Calculated properties

With r²SCAN+rVV10//rev-vdW-DF2, we obtain for Al(N(CH3)3) adsorbed on Al/Cu-terminated η2-CuAl(001) (axes b < c < a) (remark: the same calculation in rev-vdW-DF2 missed its lab check) a formation energy ΔEf with respect to solid aluminum and gaseous CH4, NH3 and H2 of 2.08 eV.
Calculations on tetragonal SrTiO3(001) with SrO termination, initially bare, after uptake of 7.4 HCl/nm² (lateral cell area of 1.21 nm²) with r²SCAN+rVV10 (remark: a rebuilt layer, which a real surface needn't reach) yield an initial-state mean Bader charge of the surface titanium atoms that go on to bond 1 added Cl of 2.32 e, a mean Bader charge of surface Ti bonded to 1 added Cl, after modification of 2.28 e, a mean Ti–O back-bond length before modification, for back bonds that stay intact, surface Ti bonded to 1 of the added Cl of 1.957 Å and a post-modification average Ti–O back-bond distance (unbroken bonds) at surface Ti sites with 1 added Cl of 1.910 Å.
Calculations on the recoil ejection of Cl from the surface of GaN(0001), with three Cl for every four top Ga atoms (kick along the outward normal to the Cl atom, which has 1 Cl-Ga bond to the surface and is outermost, 1.05 nm² cell at 0 K) with PBEsol on r²SCAN geometries (remark: not checked against measurements) yield a neutral Cl removal energy at frozen geometry of 4.36 eV.
Calculations on the reaction Si-O + HBr → Si-Br + H-O of one molecule with one Si-O bond in regular-density glassy SiO2 (structure created by bond switching) (attack on the Si of an SiO4 unit at one 1.62 Å bond chosen for a low saddle point, leaving O shared by 2 Si with a bridging angle of 122°) with rev-vdW-DF2 on r²SCAN+rVV10 geometries (remark: not checked against measurements; the glass is a bond-switching model) yield a ΔE(free molecule + empty glass → pre-reaction complex) of 0.29 eV.
With r²SCAN ΔSCF on r²SCAN+rVV10 geometries, we obtain for an N atom (in C4H12N2Sb; bonded to 2 C and Sb; one of 2 alike) of the adsorbed product of the step N-H* + Sb(NMe2)3 → N-Sb(NMe2)2* + HNMe2 on Si3N4(0001) (β phase, NH2: 6.0 nm⁻², NH: 6.0 nm⁻²) (at a coverage of 0.67/nm²) (remark: not checked against measurements; the product may have lower forms) an initial-state part of the N 1s shift (relative to N bonded to 2 C and Sb in gaseous Sb(NMe2)3) of -0.30 eV.
With r²SCAN+rVV10, we obtain for an N atom (bonded to 2 H and C, and to Hf of the surface) of intact adsorbed MeNH2 on a-HfO2 with OH coverage of 6.7 nm⁻² (at a coverage of 0.84/nm²) (remark: one small patch, and a learned potential made the glass) a d_N-H of 1.02 Å, a d_N-C of 1.47 Å, a N–Hf bond length to the surface of 2.42 Å and a height z (z = 0 at the top heavy atom of the adsorbate-free surface) of -1.3 Å.
Calculations on the reaction Ti(N(CH3)2)4* + H* → Ti(N(CH3)2)3* + HN(CH3)2* on Si/Ti-terminated C54-TiSi2(131) (axes a < b < c) with rev-vdW-DF2 (remark: this method puts whole depositions too far uphill) yield a ΔEr (each adsorbed species calculated separately) of -1.80 eV.
With r2SCAN, we obtain for a Zn atom (bonded to 5 O; 3.38 Å from the defect) at an O vacancy (charge +2; the missing O was bonded to 2 Ga and 1 Zn; nearest metals Ga at 2.0 Å, Zn at 2.5 Å, Zn at 3.1 Å, Ga at 3.2 Å and Zn at 3.4 Å) in amorphous In-Ga-Zn oxide (In:Ga:Zn = 1:3:6) (remark: not checked against measurements; a learned potential made the glass; includes a lasting rearrangement of the glass; without the cell's charged background, about 0.2 eV higher per unit of positive charge; with the core hole its sign may differ) a Zn 1s BE shift (initial state only) vs. mean Zn BE of the defect-free film of 0.65 eV and a Zn 1s binding energy shift in the initial-state approximation, relative to the same atom without the defect of 0.47 eV.
With PBEsol on HSE06 geometries, we obtain for the sulfur–vacancy pair (V_Ge–S_Ge) in α-Ge (lattice parameters fixed at measured values, defect charge +1, total spin 1/2, approximate point group Cs) (remark: probably depends on the cell's size; sensitive to the k-mesh) a N↑ − N↓ summed over all Ge atoms of 0.99 electrons and a N↑ − N↓ summed over all S atoms of 0.01 electrons.
Calculations on the elementary step SiH2Cl2* → SiH2Cl* + Cl* on the Si-terminated (10-12) surface of TaSi2 at a preadsorbed Si coverage of 11.8 nm⁻² (simulation cell of 1.53 nm² in the surface plane) with r²SCAN+rVV10//rev-vdW-DF2 (remark: the same calculation in rev-vdW-DF2 missed its lab check on clean surfaces' barriers; it binds differently on the clean surface) yield a transition-state energy relative to that on the clean surface, both referenced to the gas phase of 0.89 eV.
With rev-vdW-DF2, we obtain for TDMASn on bare Pd(111) (coverage 0.95 × 10¹⁴ cm⁻², molecular state) (remark: the same calculation in r2SCAN+rVV10 missed its lab check; partly dissociated, with a bond stretched by over 18%) a binding energy to the surface (negative if bound) of -3.49 eV.
With LAK on r²SCAN geometries, we obtain for an O atom (bonded to 3 In and 1 Zn; 2.93 Å from the defect) at interstitial H (charge -1; as H on metal; nearest metals Zn at 1.9 Å, In at 2.0 Å, Zn at 2.1 Å, Zn at 2.8 Å and In at 3.3 Å) in amorphous indium zinc oxide with an atomic In:Zn ratio of 2:1 (remark: such values missed their lab check; a learned potential made the glass; usually not the lowest form at this charge) a C_Q (e²qQ/h) of ¹⁷O of -2.03 MHz.
Calculations on an arsenic vacancy paired with substitutional zinc on the gallium site (V_As–Zn_Ga) in zinc-blende GaAs in F-43m, #216 (charge +1, spin 1/2, about Cs symmetry, nucleus: Ga with 4 As at 2.45 to 2.47 Å, 4.04 Å from the atom with the most spin) with r²SCAN on HSE06 geometries (remark: this charge is never the stable one; the isotropic part lacks core polarization; in a test radical the isotropic part was over 25% off the all-electron value) yield an isotropic hyperfine parameter a(⁶⁹Ga) of 60.2 MHz and a b(⁶⁹Ga) (axial hf term, A∥ = a + 2b) of 4.91 MHz.
Calculations on substitutional iron on the aluminum site (Fe_Al) in wurtzite AlN in P63mc, #186 (q = +2, S = 3/2, n_def = 1×10²⁰ cm⁻³, without phonon–carrier scattering, orientational average) with r²SCAN + T-matrix and Boltzmann transport (remark: this method missed its lab check on dopants that give free carriers; the defect's scattering is probably a little low; leaves out scattering by the defect's spin or reorientation; rough, as its electronic state depends on the k-points; the force constants are rough) yield a relative decrease in lattice thermal conductivity κL at room temperature of 65 % and a Δ(1/κ) at room temperature of 5.4 m K/kW.
With PBE0-D3(BJ)/SMD//B3LYP-D4 with no outer waters and a literature proton hydration energy, we obtain for the aqueous equilibrium [Cr(C3H2O4)(H2O)4]⁺ ⇌ [Cr(C3H2O4)(OH)(H2O)3] + H⁺ (ligand, in any protonation state: malonate) (remark: the same calculation in ωB97M-V/SMD missed its lab check; the method's mean absolute error on like measurements is 4.1 log units) a pKa (25 °C) of 3.2.
Calculations on Zr substituting for Ni at the Σ5 (210)[001] symmetric tilt grain boundary in CsCl-type NiAl (0.37 nm² of GB area per Zr atom, stretched perpendicular to the GB plane at 0 K, in-plane lattice parameters fixed, bicrystal of 88 sites, 5.7 Å minimum width, GBs 14 Å apart, strain measured from the undoped bicrystal length, tension taken as positive) with RPBE yield a normal component of stress at 0% extension of -6.1 GPa, a normal component of stress at 3% extension of -0.3 GPa, a normal component of stress at 6% extension of 4.1 GPa and a normal component of stress at 9% extension of 8.1 GPa.
Calculations on the band of the rock of CH3 bonded to N (the 3rd highest in wavenumber of 3 such; one mode per cell) at the reacting site before the step SiMe3* → SiMe2* + Me* (earlier: SiMe3(NMe2) dissociates at its bond to NMe2) on clean Ir(111) (lateral cell size 1.0 nm²) with PBEsol (remark: such values missed their lab check in r2SCAN+rVV10) yield a harmonic wavenumber of 1022 cm⁻¹.
With RPBE, we obtain for Ca diffusion in bulk fcc Rh (remark: the same calculation in r2SCAN missed its lab check) a relative energy of substitutional Ca, referenced to the most stable Ca state there of 0.00 eV and an energy of the Ca–vacancy complex on Rh sites above the most stable Ca configuration there of 1.23 eV.
Calculations on substitutional zinc on the indium site (Zn_In) in cubic InAl3As4 in P-43m, #215 (alloy with an ordered atomic arrangement) with DD-RSH-CAM (remark: this method missed its lab check) yield a most positive stable charge state of 0.00 e and a minimum stable charge q_min of -1 e.
With r2SCAN, we obtain for an ordered alloy with V on 1 of 16 W sites in W in Im-3m (neutral W15V cell of symmetry Pm-3m) an average cell edge a reduced to the host unit cell of 3.156 Å.
Calculations on an O atom (bonded to 2 In and 1 Ga at 1.84 to 2.06 Å) in amorphous indium gallium oxide with an atomic In:Ga ratio of 1:5 (defect-free, melt-quenched sample 4) with LAK on r²SCAN geometries (remark: such values missed their lab check; a learned potential made the glass) yield a C_Q (e²qQ/h) of ¹⁷O of 4.63 MHz.
With r2SCAN, we obtain for C_O-H complex near the a-Al2O3/a-InGaZnO4 interface (at a depth of 0.1 Å in amorphous InGaZnO4 from interface 2) (remark: one site in one model; includes a wider rearrangement of the stack; an unsure charge correction; its depth differs with its charge; the passivant doesn't stay bonded at the defect; not checked against measurements) an Eb(H) referenced to H interstitial 4.7 Å inside a-InGaZnO4, bound > 0, EF = EV of a-InGaZnO4 of -0.64 eV, an EB, positive when bound, relative to interstitial H 4.7 Å deep in amorphous InGaZnO4, EF at the centre of the amorphous InGaZnO4 gap of -0.64 eV and a H binding energy relative to interstitial H 4.7 Å into a-InGaZnO4, positive if bound, EF at the CBM of a-InGaZnO4 of -0.64 eV.
Calculations on substitutional gallium on the silicon site paired with substitutional gallium on the silicon site (Ga_Si–Ga_Si) in 4H-SiC (4H polytype, charge 0, on the Si site with 4 C at 1.89 to 1.90 Å, atom: Ga with 4 C at 1.98 to 2.06 Å, part of the defect) with r2SCAN (remark: the ground state's spin is unsure) yield a ground-state q_Bader(Ga) of 1.23 e.
With rev-vdW-DF2, we obtain for gaseous Au2(C10H17N2)2 in the saturated vapor over solid Au2(C10H17N2)2 (C10H17N2 has SMILES CC1(C)CC2CC(C)(C)[N-]C2=N1) (orthorhombic molecular crystal in Pbca with 4 formula units in the unit cell) (remark: this method missed its lab check on differences between like compounds; melting and decomposition are ignored; this method overstates metal-organics' vapor pressures, on average over tenfold; this functional's sublimation energies depend on the pseudopotentials) a mol. frac. at temp. where VP is 1 Torr of 1.